Calculated properties

Calculations on inward diffusion of N at the ferromagnetic Co(0001) surface (the most weakly bound atom of an adsorbed layer of 4.2 N atoms/nm² (2 per cell), with the others left on the surface, from its most stable site on the surface to that up to 2.15 Å deep) with RPBE on rescaled rev-vdW-DF2 geometries (remark: not checked against measurements; a lower route may have been missed) yield an overall energy barrier without zero-point correction of 1.39 eV.
With PBEsol on r²SCAN geometries, we obtain for the niobium interstitial in Mo3 Si1 (space group Pm-3n) (remark: not checked against measurements; it pushes an atom of Mo off its site) a heat of solution of Nb from bulk niobium of 7.33 eV.
With PBEsol on r²SCAN geometries, we obtain for vacancy-mediated iridium diffusion in Al1 C1 Ti2 (space group P6$_{3}$/mmc) (on Al's site, paired with a vacancy of Al) (remark: the same calculation in r2SCAN missed its lab check) an activation energy of diffusion at a fixed vacancy concentration of 0.61 eV.
Calculations on the silicon-boron pair (Si$_{Al}$–B$_{Al}$) in wurtzite AlN (charge 0, spin 1/2, about C1 symmetry, nucleus: B with 3 N at 1.59 Å and 1 Al at 2.46 Å, part of the defect and with the most spin) with r²SCAN on HSE06 geometries yield a ¹¹B nuclear quadrupole coupling eQV_zz/h of 0.05 MHz and a spin-up minus spin-down electron count in the atom's Voronoi cell of 0.479 electrons.